Simulation summary

When a surface Hf atom (bonded to 3 O and 4 F, and to O of the adsorbate; 2.1 Å below the adsorbate-free surface's top heavy atom) beside intact adsorbed hexafluoroacetylacetone (enol) on fluorinated monoclinic HfO2(-111) with a surface F density of 18.3 × 10¹⁴ cm⁻² (surface coverage 0.76 nm⁻²) is calculated with HSE06 ΔSCF on r²SCAN+rVV10 geometries (remark: its lab check passed, but had no case like this; the surface is metastable, as it has a lower form; a bond of the surface opens; less sure for a transition metal in a compound), the XPS chemical shift of Hf 4f7/2 from the substrate component is 1.16 eV.